{"compound": "bare (10-10) surface of GaN", "system": "etch step *NH + HBr(g) → Br (on 1 Ga) + *NH-H (HBr splitting its H-Br bond; once the site has reacted with 1 HBr), 0.99 nm² supercell", "method": "r2SCAN+rVV10", "remark": "charges from the smooth valence density", "QTAIM charge of the reacting Ga atom in the transition state [e]": 1.64, "QTAIM charge of the reacting N atom in the transition state [e]": -1.54, "QTAIM charge of the reacting Br atom in the transition state [e]": -0.32, "QTAIM charge of the reacting H atom in the transition state [e]": 0.30}